Relaxed structures from a DFT study of a neutral Te atom on As's site in clean GaAs(001)-β2(2×4)

They can include metastable forms and reference structures, such as a clean host or a free molecule. Learned potentials proposed many of the starting structures, and made any amorphous part.

A slab (As87Ga76H24Te, net moment 1 μB), relaxed in r2SCAN+rVV10 with the first 56 atoms held:
188
Lattice="15.9741 0 0 0 15.9741 0 0 0 27.5" pbc="T T F"
H 0.833 0 6
H 3.16 0 6
H 7.154 0 6
H 8.82 0 6
H 11.147 0 6
H 15.141 0 6
H 3.16 3.994 6
H 4.827 3.994 6
H 7.154 3.994 6
H 11.147 3.994 6
H 12.814 3.994 6
H 15.141 3.994 6
H 0.833 7.987 6
H 3.16 7.987 6
H 7.154 7.987 6
H 8.82 7.987 6
H 11.147 7.987 6
H 15.141 7.987 6
H 3.16 11.981 6
H 4.827 11.981 6
H 7.154 11.981 6
H 11.147 11.981 6
H 12.814 11.981 6
H 15.141 11.981 6
As 1.997 0 6.994
As 5.99 0 6.994
As 9.984 0 6.994
As 13.977 0 6.994
As 1.997 3.994 6.994
As 5.99 3.994 6.994
As 9.984 3.994 6.994
As 13.977 3.994 6.994
As 1.997 7.987 6.994
As 5.99 7.987 6.994
As 9.984 7.987 6.994
As 13.977 7.987 6.994
As 1.997 11.981 6.994
As 5.99 11.981 6.994
As 9.984 11.981 6.994
As 13.977 11.981 6.994
Ga 1.997 1.997 8.406
Ga 5.99 1.997 8.406
Ga 9.984 1.997 8.406
Ga 13.977 1.997 8.406
Ga 1.997 5.99 8.406
Ga 5.99 5.99 8.406
Ga 9.984 5.99 8.406
Ga 13.977 5.99 8.406
Ga 1.997 9.984 8.406
Ga 5.99 9.984 8.406
Ga 9.984 9.984 8.406
Ga 13.977 9.984 8.406
Ga 1.997 13.977 8.406
Ga 5.99 13.977 8.406
Ga 9.984 13.977 8.406
Ga 13.977 13.977 8.406
As 0.02 2.019 9.821
As 4.007 1.956 9.825
As 8.013 2.023 9.826
As 12.001 1.952 9.822
As 0.02 5.966 9.813
As 4.015 6.035 9.809
As 8.005 5.963 9.81
As 12 6.037 9.812
As 4.007 9.944 9.829
As 12.001 9.941 9.823
As 0.02 10.008 9.823
As 8.014 10.012 9.83
As 0.019 13.948 9.813
As 8.005 13.944 9.809
As 4.015 14.018 9.809
As 12 14.022 9.813
Ga 0.102 3.998 11.237
Ga 4.042 4.008 11.18
Ga 8.098 4.006 11.247
Ga 12.036 4 11.171
Ga 0.052 7.982 11.223
Ga 8.049 7.975 11.219
Ga 0.099 11.983 11.246
Ga 4.042 11.994 11.187
Ga 12.034 11.987 11.178
Ga 0.05 15.965 11.222
Ga 8.047 15.958 11.212
Ga 4.097 7.976 11.284
Ga 12.084 7.983 11.287
Ga 8.102 11.992 11.256
Ga 4.094 15.961 11.277
Ga 12.089 15.967 11.288
As 2.079 4.02 12.636
As 6.054 3.994 12.583
As 10.09 4.02 12.636
As 14.042 4.01 12.582
As 2.077 12.014 12.646
As 6.055 11.98 12.592
As 14.038 11.995 12.595
As 2.059 7.958 12.659
As 6.087 7.986 12.686
As 10.051 7.959 12.663
As 14.069 7.974 12.702
As 10.094 12.013 12.651
As 2.061 15.941 12.651
As 10.047 15.941 12.65
As 6.084 15.97 12.674
As 14.072 15.955 12.701
Ga 2.103 2.009 13.994
Ga 6.068 2.029 14.033
Ga 10.029 2.009 13.992
Ga 14.053 2.046 14.022
Ga 6.075 5.95 14.042
Ga 2.112 10.003 14.001
Ga 10.025 10.003 14.012
Ga 14.035 10.029 14.034
Ga 6.074 13.943 14.043
Ga 14.048 5.941 14.081
Ga 2.027 5.964 14.121
Ga 10.103 5.962 14.122
Ga 6.075 10.02 14.05
Ga 14.047 13.926 14.098
Ga 2.02 13.963 14.132
Ga 10.112 13.965 14.135
As 0.121 2.046 15.369
As 4.073 2.04 15.434
As 12.014 2.033 15.364
As 8.06 2.056 15.434
As 12.009 10.043 15.407
As 0.114 10.06 15.378
As 4.073 5.933 15.457
As 8.064 5.939 15.467
As 4.075 10.031 15.45
As 8.063 10.048 15.46
As 4.074 13.917 15.459
As 8.063 13.903 15.465
As 0.01 5.914 15.587
As 12.119 5.919 15.585
As 0.012 13.956 15.597
As 12.119 13.958 15.599
Ga 8.08 -0.001 16.73
Ga 0.009 8.074 16.742
Ga 4.065 15.971 16.748
Ga 12.291 0.125 16.831
Ga 15.814 0.128 16.831
Ga 4.085 7.983 16.756
Ga 8.083 8.001 16.773
Ga 12.052 8.051 16.778
Ga 12.196 3.846 16.993
Ga 15.9 3.849 17.006
Ga 4.13 3.979 16.956
Ga 8.016 3.987 16.963
Ga 12.103 11.906 17.018
Ga 15.935 11.896 16.992
Ga 4.147 11.972 16.975
Ga 8.041 11.969 17.011
As 1.973 0.01 18.095
As 10.164 0.03 18.084
As 2.011 7.996 18.131
As 6.075 7.985 18.102
As 6.075 15.968 18.079
As 10.094 8.062 18.188
As 14.054 0.7 18.437
As 2.091 3.968 18.399
As 10.053 3.978 18.401
As 2.098 11.967 18.409
As 14.047 3.225 18.506
As 6.068 3.976 18.505
Te 14.043 8.729 18.485
As 14.04 11.408 18.511
As 10.035 11.929 18.466
As 6.078 11.954 18.529
Ga 9.451 6.12 19.447
Ga 9.497 14.11 19.406
Ga 2.69 1.844 19.478
Ga 9.455 1.857 19.47
Ga 2.677 6.098 19.465
Ga 2.69 9.855 19.514
Ga 2.67 14.12 19.452
Ga 6.075 1.771 19.739
Ga 6.075 6.183 19.741
Ga 6.084 14.173 19.727
Ga 6.131 9.748 19.782
Ga 9.939 9.833 19.929
As 4.134 14.703 21.238
As 8.042 14.702 21.21
As 4.139 1.235 21.263
As 8.012 1.233 21.256
As 4.121 6.707 21.252
As 8.006 6.68 21.263
As 4.139 9.218 21.275
As 7.995 9.182 21.319

A slab (As87Ga76H24Te, net moment 1 μB), relaxed in r2SCAN+rVV10 with the first 56 atoms held:
188
Lattice="15.9741 0 0 0 15.9741 0 0 0 27.5" pbc="T T F"
H 0.833 0 6
H 3.16 0 6
H 7.154 0 6
H 8.82 0 6
H 11.147 0 6
H 15.141 0 6
H 3.16 3.994 6
H 4.827 3.994 6
H 7.154 3.994 6
H 11.147 3.994 6
H 12.814 3.994 6
H 15.141 3.994 6
H 0.833 7.987 6
H 3.16 7.987 6
H 7.154 7.987 6
H 8.82 7.987 6
H 11.147 7.987 6
H 15.141 7.987 6
H 3.16 11.981 6
H 4.827 11.981 6
H 7.154 11.981 6
H 11.147 11.981 6
H 12.814 11.981 6
H 15.141 11.981 6
As 1.997 0 6.994
As 5.99 0 6.994
As 9.984 0 6.994
As 13.977 0 6.994
As 1.997 3.994 6.994
As 5.99 3.994 6.994
As 9.984 3.994 6.994
As 13.977 3.994 6.994
As 1.997 7.987 6.994
As 5.99 7.987 6.994
As 9.984 7.987 6.994
As 13.977 7.987 6.994
As 1.997 11.981 6.994
As 5.99 11.981 6.994
As 9.984 11.981 6.994
As 13.977 11.981 6.994
Ga 1.997 1.997 8.406
Ga 5.99 1.997 8.406
Ga 9.984 1.997 8.406
Ga 13.977 1.997 8.406
Ga 1.997 5.99 8.406
Ga 5.99 5.99 8.406
Ga 9.984 5.99 8.406
Ga 13.977 5.99 8.406
Ga 1.997 9.984 8.406
Ga 5.99 9.984 8.406
Ga 9.984 9.984 8.406
Ga 13.977 9.984 8.406
Ga 1.997 13.977 8.406
Ga 5.99 13.977 8.406
Ga 9.984 13.977 8.406
Ga 13.977 13.977 8.406
As 0.019 2.022 9.823
As 4.007 1.959 9.828
As 8.014 2.026 9.829
As 12.001 1.955 9.823
As 0.02 5.965 9.813
As 4.015 6.032 9.809
As 8.005 5.959 9.809
As 12 6.038 9.813
As 4.008 9.942 9.827
As 12.001 9.937 9.823
As 0.019 10.005 9.823
As 8.013 10.01 9.828
As 8.005 13.945 9.807
As 0.019 13.951 9.813
As 4.014 14.019 9.807
As 12 14.024 9.813
Ga 0.109 3.999 11.242
Ga 4.037 4.009 11.189
Ga 12.036 4.003 11.174
Ga 0.052 7.979 11.228
Ga 8.042 7.971 11.215
Ga 0.102 11.984 11.24
Ga 4.039 11.994 11.181
Ga 12.038 11.986 11.172
Ga 0.051 15.968 11.222
Ga 8.045 15.958 11.209
Ga 8.097 4.007 11.255
Ga 4.092 7.973 11.281
Ga 12.093 7.98 11.291
Ga 8.099 11.991 11.25
Ga 4.093 15.961 11.275
Ga 12.09 15.971 11.286
As 6.052 3.995 12.593
As 10.094 4.028 12.648
As 14.043 4.018 12.587
As 2.078 12.005 12.639
As 6.052 11.975 12.583
As 10.092 12.007 12.639
As 14.04 11.991 12.584
As 2.076 4.029 12.653
As 2.062 7.959 12.657
As 6.082 7.983 12.683
As 10.047 7.96 12.651
As 14.073 7.967 12.711
As 2.06 15.94 12.651
As 10.048 15.941 12.651
As 6.085 15.968 12.673
As 14.071 15.96 12.707
Ga 2.116 2.006 13.996
Ga 6.057 2.026 14.037
Ga 10.015 2.01 13.992
Ga 14.058 2.058 14.02
Ga 6.054 5.954 14.05
Ga 2.105 10 14.007
Ga 6.055 10.017 14.046
Ga 10.028 9.999 14.001
Ga 14.058 10.032 14.034
Ga 6.063 13.936 14.03
Ga 14.071 5.934 14.106
Ga 2.021 5.982 14.141
Ga 10.106 5.983 14.127
Ga 14.052 13.919 14.085
Ga 2.017 13.952 14.12
Ga 10.115 13.954 14.121
As 0.122 2.034 15.377
As 12.01 2.016 15.373
As 4.074 2.055 15.449
As 8.053 2.063 15.442
As 0.122 10.03 15.378
As 8.057 10.042 15.439
As 12.013 10.02 15.374
As 4.069 13.916 15.449
As 8.062 13.913 15.446
As 4.068 5.938 15.477
As 8.057 5.935 15.462
As 4.069 10.014 15.453
As 0.02 5.993 15.622
As 12.122 5.999 15.595
As 0.01 13.916 15.584
As 12.119 13.924 15.589
Ga 8.062 0.001 16.727
Ga 4.058 15.972 16.733
Ga 12.253 0.08 16.814
Ga 15.86 0.08 16.797
Ga 4.031 7.977 16.798
Ga 8.061 7.995 16.754
Ga 0.198 3.9 16.941
Ga 12.002 3.907 16.904
Ga 12.305 8.131 16.865
Ga 15.878 8.148 16.898
Ga 4.114 3.997 16.996
Ga 7.974 3.998 16.976
Ga 12.212 11.849 16.986
Ga 15.909 11.853 16.993
Ga 4.117 11.966 16.956
Ga 8.008 11.976 16.965
As 6.065 0.006 18.077
As 10.145 0.005 18.094
As 6.063 7.995 18.099
As 10.157 8.009 18.094
As 1.975 15.96 18.092
As 1.989 7.946 18.166
As 14.06 0.519 18.424
As 10.002 3.999 18.432
As 2.083 11.955 18.399
As 10.051 11.965 18.398
Te 14.058 3.2 18.517
As 2.144 4.033 18.484
As 6.056 4.007 18.536
As 14.065 8.709 18.462
As 14.055 11.236 18.504
As 6.066 11.972 18.502
Ga 2.671 1.853 19.426
Ga 2.666 14.089 19.44
Ga 9.463 14.103 19.448
Ga 9.44 1.843 19.473
Ga 9.49 6.171 19.497
Ga 2.698 9.827 19.471
Ga 9.45 9.844 19.484
Ga 6.056 1.787 19.738
Ga 6.064 14.181 19.717
Ga 6.015 6.227 19.773
Ga 6.067 9.774 19.762
Ga 2.186 6.187 19.91
As 4.107 1.238 21.229
As 4.12 14.706 21.226
As 8.007 14.705 21.236
As 7.996 1.238 21.26
As 8.011 6.734 21.262
As 4.144 6.776 21.309
As 8.015 9.242 21.279
As 4.143 9.275 21.286

A slab (As87Ga76H24Te, net moment 1 μB), relaxed in r2SCAN+rVV10 with the first 56 atoms held:
188
Lattice="15.9741 0 0 0 15.9741 0 0 0 27.5" pbc="T T F"
H 0.833 0 6
H 3.16 0 6
H 7.154 0 6
H 8.82 0 6
H 11.147 0 6
H 15.141 0 6
H 3.16 3.994 6
H 4.827 3.994 6
H 7.154 3.994 6
H 11.147 3.994 6
H 12.814 3.994 6
H 15.141 3.994 6
H 0.833 7.987 6
H 3.16 7.987 6
H 7.154 7.987 6
H 8.82 7.987 6
H 11.147 7.987 6
H 15.141 7.987 6
H 3.16 11.981 6
H 4.827 11.981 6
H 7.154 11.981 6
H 11.147 11.981 6
H 12.814 11.981 6
H 15.141 11.981 6
As 1.997 0 6.994
As 5.99 0 6.994
As 9.984 0 6.994
As 13.977 0 6.994
As 1.997 3.994 6.994
As 5.99 3.994 6.994
As 9.984 3.994 6.994
As 13.977 3.994 6.994
As 1.997 7.987 6.994
As 5.99 7.987 6.994
As 9.984 7.987 6.994
As 13.977 7.987 6.994
As 1.997 11.981 6.994
As 5.99 11.981 6.994
As 9.984 11.981 6.994
As 13.977 11.981 6.994
Ga 1.997 1.997 8.406
Ga 5.99 1.997 8.406
Ga 9.984 1.997 8.406
Ga 13.977 1.997 8.406
Ga 1.997 5.99 8.406
Ga 5.99 5.99 8.406
Ga 9.984 5.99 8.406
Ga 13.977 5.99 8.406
Ga 1.997 9.984 8.406
Ga 5.99 9.984 8.406
Ga 9.984 9.984 8.406
Ga 13.977 9.984 8.406
Ga 1.997 13.977 8.406
Ga 5.99 13.977 8.406
Ga 9.984 13.977 8.406
Ga 13.977 13.977 8.406
As 4.006 1.945 9.825
As 12.002 1.944 9.821
As 0.02 2.018 9.824
As 8.014 2.021 9.833
As 0.02 5.96 9.814
As 4.015 6.029 9.809
As 8.004 5.956 9.807
As 12 6.033 9.813
As 12.003 9.949 9.818
As 0.02 10.008 9.823
As 4.004 9.953 9.822
As 8.014 10.016 9.83
As 0.02 13.954 9.813
As 4.016 14.023 9.811
As 8.004 13.951 9.811
As 11.999 14.027 9.813
Ga 0.097 3.993 11.247
Ga 4.021 3.994 11.174
Ga 12.053 3.989 11.167
Ga 0.049 7.977 11.221
Ga 8.049 7.968 11.201
Ga 0.101 11.988 11.242
Ga 4.035 12 11.189
Ga 12.041 11.993 11.178
Ga 0.047 15.967 11.231
Ga 8.052 15.959 11.229
Ga 8.105 4.007 11.252
Ga 4.072 7.984 11.262
Ga 12.11 7.99 11.271
Ga 8.103 11.998 11.257
Ga 4.093 15.959 11.293
Ga 12.09 15.967 11.299
As 6.043 3.959 12.575
As 10.106 3.996 12.638
As 14.04 4.002 12.6
As 10.062 7.981 12.63
As 2.075 12.016 12.647
As 6.052 11.987 12.588
As 10.095 12.023 12.646
As 14.043 12.005 12.59
As 6.088 -0.001 12.695
As 2.074 4.019 12.651
As 2.056 7.95 12.657
As 6.072 8.014 12.652
As 14.076 7.966 12.706
As 2.059 15.939 12.662
As 10.05 15.945 12.671
As 14.07 15.957 12.714
Ga 5.892 5.96 13.928
Ga 2.092 2.006 14.01
Ga 10.052 2.002 14.04
Ga 10.301 5.983 14.033
Ga 2.093 9.998 13.992
Ga 6.052 10.03 14.046
Ga 10.051 10.012 13.998
Ga 14.059 10.036 14.02
Ga 6.062 2.022 14.081
Ga 14.043 2.04 14.053
Ga 14.07 5.934 14.103
Ga 1.986 5.967 14.139
Ga 6.07 13.939 14.059
Ga 14.048 13.926 14.11
Ga 2.004 13.958 14.147
Ga 10.127 13.961 14.155
As 0.117 2.041 15.389
As 12.017 2.02 15.422
As 0.12 10.033 15.375
As 4.061 10.035 15.441
As 12.024 10.029 15.373
As 8.065 10.086 15.425
As 4.062 2.031 15.462
As 8.068 2.023 15.476
As 4.032 5.921 15.485
Te 8.06 5.892 15.479
As 4.067 13.922 15.466
As 8.067 13.926 15.473
As 0.007 5.945 15.624
As 12.161 5.951 15.636
As 0.004 13.943 15.616
As 12.126 13.952 15.622
Ga 4.052 7.995 16.749
Ga 15.798 0.118 16.849
Ga 12.306 8.12 16.83
Ga 15.814 8.109 16.828
Ga 4.061 15.962 16.786
Ga 8.104 15.96 16.812
Ga 12.247 0.097 16.907
Ga 8.092 8.152 16.857
Ga 12.171 3.858 17.04
Ga 15.89 3.86 17.012
Ga 4.127 3.956 16.996
Ga 12.207 11.862 16.988
Ga 15.895 11.859 16.991
Ga 4.119 11.973 16.97
Ga 8.019 11.997 16.987
Ga 8.057 3.762 17.209
As 1.962 0.008 18.111
As 1.97 7.992 18.104
As 6.051 7.98 18.109
As 10.196 8.028 18.134
As 6.07 15.968 18.116
As 10.147 0.07 18.18
As 2.084 3.958 18.423
As 14.061 8.694 18.44
As 2.078 11.961 18.403
As 10.062 11.98 18.413
As 14.052 0.703 18.466
As 14.049 3.23 18.524
As 10.095 3.924 18.535
As 14.051 11.219 18.499
As 6.061 11.965 18.515
As 6.039 3.936 18.594
Ga 2.668 6.114 19.449
Ga 9.483 6.114 19.423
Ga 2.66 1.828 19.529
Ga 2.68 9.839 19.479
Ga 9.468 9.874 19.506
Ga 2.653 14.108 19.458
Ga 9.46 14.133 19.456
Ga 6.096 1.717 19.842
Ga 6.085 6.18 19.761
Ga 6.058 9.77 19.762
Ga 6.061 14.17 19.761
Ga 9.929 1.79 19.957
As 4.121 6.717 21.244
As 8.043 6.722 21.231
As 4.1 1.2 21.308
As 4.12 9.224 21.274
As 8.002 9.228 21.269
As 7.999 14.647 21.276
As 4.097 14.668 21.264
As 7.983 1.171 21.355

A slab (As87Ga76H24Te, net moment 1 μB), relaxed in r2SCAN+rVV10 with the first 56 atoms held:
188
Lattice="15.9741 0 0 0 15.9741 0 0 0 27.5" pbc="T T F"
H 0.833 0 6
H 3.16 0 6
H 7.154 0 6
H 8.82 0 6
H 11.147 0 6
H 15.141 0 6
H 3.16 3.994 6
H 4.827 3.994 6
H 7.154 3.994 6
H 11.147 3.994 6
H 12.814 3.994 6
H 15.141 3.994 6
H 0.833 7.987 6
H 3.16 7.987 6
H 7.154 7.987 6
H 8.82 7.987 6
H 11.147 7.987 6
H 15.141 7.987 6
H 3.16 11.981 6
H 4.827 11.981 6
H 7.154 11.981 6
H 11.147 11.981 6
H 12.814 11.981 6
H 15.141 11.981 6
As 1.997 0 6.994
As 5.99 0 6.994
As 9.984 0 6.994
As 13.977 0 6.994
As 1.997 3.994 6.994
As 5.99 3.994 6.994
As 9.984 3.994 6.994
As 13.977 3.994 6.994
As 1.997 7.987 6.994
As 5.99 7.987 6.994
As 9.984 7.987 6.994
As 13.977 7.987 6.994
As 1.997 11.981 6.994
As 5.99 11.981 6.994
As 9.984 11.981 6.994
As 13.977 11.981 6.994
Ga 1.997 1.997 8.406
Ga 5.99 1.997 8.406
Ga 9.984 1.997 8.406
Ga 13.977 1.997 8.406
Ga 1.997 5.99 8.406
Ga 5.99 5.99 8.406
Ga 9.984 5.99 8.406
Ga 13.977 5.99 8.406
Ga 1.997 9.984 8.406
Ga 5.99 9.984 8.406
Ga 9.984 9.984 8.406
Ga 13.977 9.984 8.406
Ga 1.997 13.977 8.406
Ga 5.99 13.977 8.406
Ga 9.984 13.977 8.406
Ga 13.977 13.977 8.406
As 4.004 1.946 9.822
As 12.003 1.944 9.819
As 0.02 2.018 9.823
As 8.014 2.021 9.831
As 0.02 5.966 9.814
As 4.015 6.034 9.809
As 8.004 5.962 9.807
As 12 6.038 9.813
As 12.003 9.949 9.82
As 0.02 10.008 9.824
As 4.006 9.953 9.825
As 8.014 10.015 9.833
As 0.02 13.948 9.813
As 8.004 13.944 9.811
As 4.016 14.017 9.81
As 11.999 14.022 9.814
Ga 0.1 3.997 11.24
Ga 4.018 3.997 11.167
Ga 8.104 4.01 11.244
Ga 12.054 3.992 11.16
Ga 0.047 7.982 11.227
Ga 8.051 7.971 11.21
Ga 0.098 11.984 11.249
Ga 4.038 11.997 11.196
Ga 12.04 11.991 11.185
Ga 0.048 15.962 11.225
Ga 8.049 15.956 11.22
Ga 4.077 7.985 11.27
Ga 12.109 7.993 11.276
Ga 8.105 11.995 11.265
Ga 4.088 15.956 11.284
Ga 12.091 15.964 11.293
As 2.073 4.024 12.647
As 6.041 3.962 12.563
As 10.104 4.004 12.627
As 14.044 4.012 12.59
As 10.064 7.988 12.641
As 6.056 11.98 12.6
As 14.039 11.995 12.6
As 2.057 7.957 12.661
As 6.077 8.014 12.666
As 14.073 7.975 12.713
As 2.075 12.013 12.651
As 10.096 12.015 12.657
As 2.058 15.934 12.658
As 10.049 15.937 12.66
As 14.073 15.949 12.706
As 6.083 15.967 12.68
Ga 5.891 5.952 13.93
Ga 2.092 2.006 13.994
Ga 10.047 2.002 14.007
Ga 14.058 2.042 14.022
Ga 10.304 5.983 14.033
Ga 2.093 10.001 14.007
Ga 10.056 10.011 14.031
Ga 6.051 2.018 14.052
Ga 14.07 5.939 14.102
Ga 1.985 5.972 14.137
Ga 6.064 10.028 14.075
Ga 14.043 10.035 14.051
Ga 6.069 13.941 14.057
Ga 14.048 13.922 14.112
Ga 2.006 13.955 14.149
Ga 10.127 13.961 14.155
As 0.12 2.043 15.378
As 4.06 2.032 15.445
As 8.061 2.025 15.44
As 12.023 2.024 15.376
As 0.117 10.036 15.386
As 12.017 10.027 15.419
As 4.03 5.934 15.484
Te 8.064 5.94 15.483
As 4.064 10.038 15.456
As 8.073 10.089 15.46
As 4.068 13.912 15.469
As 8.064 13.903 15.47
As 0.007 5.957 15.622
As 12.162 5.964 15.636
As 0.005 13.935 15.618
As 12.127 13.938 15.623
Ga 12.297 0.111 16.842
Ga 15.811 0.116 16.832
Ga 4.059 8.001 16.77
Ga 15.805 8.115 16.846
Ga 4.057 15.962 16.764
Ga 8.081 15.953 16.755
Ga 12.263 8.109 16.892
Ga 8.128 8.193 16.948
Ga 12.21 3.851 16.984
Ga 15.898 3.867 16.993
Ga 4.112 3.962 16.971
Ga 12.16 11.87 17.049
Ga 15.884 11.856 17.01
Ga 4.13 11.972 16.997
Ga 8.048 11.993 17.038
Ga 8.014 3.807 17.118
As 1.966 0.003 18.107
As 10.168 0.018 18.103
As 1.969 8.005 18.108
As 6.052 7.992 18.132
As 6.069 15.962 18.095
As 10.195 8.065 18.228
As 14.058 0.706 18.442
As 2.081 3.971 18.413
As 2.079 11.954 18.415
As 14.053 3.231 18.502
As 10.084 3.966 18.46
As 14.059 8.694 18.464
As 14.045 11.22 18.521
As 6.072 11.948 18.541
As 10.051 11.921 18.474
As 6.029 3.961 18.559
Ga 9.496 14.091 19.419
Ga 2.682 1.84 19.487
Ga 9.471 1.829 19.517
Ga 2.661 6.129 19.453
Ga 9.45 6.14 19.464
Ga 2.661 9.835 19.52
Ga 2.661 14.1 19.455
Ga 6.073 14.162 19.743
Ga 6.06 1.742 19.78
Ga 6.07 6.192 19.777
Ga 6.099 9.753 19.823
Ga 9.927 9.84 19.957
As 4.119 14.687 21.248
As 8.036 14.68 21.223
As 4.118 1.218 21.285
As 8.006 1.21 21.287
As 4.1 6.708 21.261
As 8.002 6.685 21.283
As 4.105 9.216 21.298
As 7.98 9.183 21.34

A slab (As87Ga76H24Te, net moment 1 μB), relaxed in r2SCAN+rVV10 with the first 56 atoms held:
188
Lattice="15.9741 0 0 0 15.9741 0 0 0 27.5" pbc="T T F"
H 0.833 0 6
H 3.16 0 6
H 7.154 0 6
H 8.82 0 6
H 11.147 0 6
H 15.141 0 6
H 3.16 3.994 6
H 4.827 3.994 6
H 7.154 3.994 6
H 11.147 3.994 6
H 12.814 3.994 6
H 15.141 3.994 6
H 0.833 7.987 6
H 3.16 7.987 6
H 7.154 7.987 6
H 8.82 7.987 6
H 11.147 7.987 6
H 15.141 7.987 6
H 3.16 11.981 6
H 4.827 11.981 6
H 7.154 11.981 6
H 11.147 11.981 6
H 12.814 11.981 6
H 15.141 11.981 6
As 1.997 0 6.994
As 5.99 0 6.994
As 9.984 0 6.994
As 13.977 0 6.994
As 1.997 3.994 6.994
As 5.99 3.994 6.994
As 9.984 3.994 6.994
As 13.977 3.994 6.994
As 1.997 7.987 6.994
As 5.99 7.987 6.994
As 9.984 7.987 6.994
As 13.977 7.987 6.994
As 1.997 11.981 6.994
As 5.99 11.981 6.994
As 9.984 11.981 6.994
As 13.977 11.981 6.994
Ga 1.997 1.997 8.406
Ga 5.99 1.997 8.406
Ga 9.984 1.997 8.406
Ga 13.977 1.997 8.406
Ga 1.997 5.99 8.406
Ga 5.99 5.99 8.406
Ga 9.984 5.99 8.406
Ga 13.977 5.99 8.406
Ga 1.997 9.984 8.406
Ga 5.99 9.984 8.406
Ga 9.984 9.984 8.406
Ga 13.977 9.984 8.406
Ga 1.997 13.977 8.406
Ga 5.99 13.977 8.406
Ga 9.984 13.977 8.406
Ga 13.977 13.977 8.406
As 12 1.949 9.825
As 0.02 2.018 9.824
As 4.009 1.953 9.831
As 8.014 2.02 9.833
As 0.02 5.964 9.813
As 4.012 6.023 9.802
As 8.004 5.954 9.808
As 12.002 6.026 9.806
As 4.008 9.948 9.83
As 12.001 9.943 9.824
As 0.019 10.012 9.825
As 8.013 10.015 9.828
As 0.02 13.954 9.814
As 4.014 14.03 9.805
As 8.004 13.95 9.811
As 12.001 14.033 9.809
Ga 0.1 3.996 11.243
Ga 4.035 4.004 11.189
Ga 12.041 3.994 11.178
Ga 0.048 7.982 11.222
Ga 8.048 7.973 11.198
Ga 0.097 11.991 11.248
Ga 4.022 12.009 11.176
Ga 12.053 12.001 11.166
Ga 0.047 15.966 11.231
Ga 8.052 15.957 11.23
Ga 8.102 4.002 11.257
Ga 4.073 7.964 11.263
Ga 12.111 7.971 11.269
Ga 8.105 11.995 11.25
Ga 4.093 15.961 11.293
Ga 12.089 15.97 11.3
As 2.075 4.024 12.646
As 6.053 3.986 12.589
As 10.095 4.016 12.646
As 14.042 4.006 12.591
As 10.061 7.918 12.625
As 6.045 12.013 12.576
As 10.104 12.049 12.636
As 14.04 12.008 12.6
As 2.056 7.958 12.656
As 6.073 7.953 12.652
As 14.074 7.972 12.706
As 2.074 12.021 12.652
As 2.058 15.943 12.663
As 10.05 15.936 12.673
As 6.088 15.966 12.696
As 14.07 15.954 12.714
Ga 5.906 10.009 13.931
Ga 10.205 9.985 13.875
Ga 2.096 2.013 14.008
Ga 10.033 2.01 14.016
Ga 14.046 2.043 14.04
Ga 6.053 5.939 14.047
Ga 2.082 10.004 13.999
Ga 14.066 10.038 14.032
Ga 6.069 2.029 14.059
Ga 14.059 5.935 14.093
Ga 2 5.973 14.131
Ga 10.145 5.956 14.14
Ga 6.064 13.946 14.082
Ga 14.042 13.931 14.125
Ga 2 13.966 14.15
Ga 10.146 13.969 14.184
As 0.116 2.049 15.381
As 12.011 2.027 15.39
As 8.069 5.884 15.443
As 0.12 10.042 15.387
As 12.044 10.029 15.403
As 4.068 2.046 15.45
As 8.062 2.042 15.457
As 4.059 5.934 15.457
As 4.039 10.047 15.467
Te 8.069 10.074 15.467
As 4.061 13.937 15.479
As 8.072 13.942 15.495
As 12.137 5.949 15.607
As 0.008 5.956 15.608
As 0.003 13.948 15.625
As 12.132 13.96 15.657
Ga 4.052 7.982 16.749
Ga 4.061 0.013 16.786
Ga 8.103 0.016 16.812
Ga 15.8 0.132 16.847
Ga 12.308 8.085 16.834
Ga 15.812 8.108 16.828
Ga 12.239 0.146 16.91
Ga 8.094 7.824 16.866
Ga 12.208 3.865 16.992
Ga 15.891 3.875 16.994
Ga 4.118 3.988 16.97
Ga 8.018 3.964 16.987
Ga 12.166 11.865 17.039
Ga 15.892 11.866 17.008
Ga 4.127 12.003 16.996
Ga 8.057 12.197 17.217
As 1.961 0.019 18.111
As 6.069 0.01 18.118
As 1.969 8.008 18.103
As 6.05 7.998 18.111
As 10.199 7.969 18.141
As 10.145 15.931 18.18
As 2.077 3.987 18.402
As 10.059 3.966 18.415
As 14.058 8.685 18.441
As 2.082 11.988 18.422
As 14.054 0.722 18.461
As 14.052 3.248 18.509
As 6.059 3.988 18.515
As 14.048 11.212 18.509
As 10.098 12.021 18.537
As 6.037 12.015 18.597
Ga 2.66 6.131 19.45
Ga 9.438 1.838 19.487
Ga 2.67 1.863 19.486
Ga 9.483 6.092 19.481
Ga 2.683 9.854 19.479
Ga 9.468 9.853 19.458
Ga 2.636 14.141 19.501
Ga 6.056 6.189 19.747
Ga 6.058 1.791 19.78
Ga 6.083 9.778 19.782
Ga 6.093 14.243 19.827
Ga 9.942 14.183 19.937
As 8.007 6.714 21.249
As 4.101 1.276 21.289
As 7.987 1.301 21.303
As 4.109 6.72 21.252
As 4.125 9.227 21.269
As 8.033 9.221 21.258
As 4.088 14.744 21.285
As 7.986 14.775 21.338
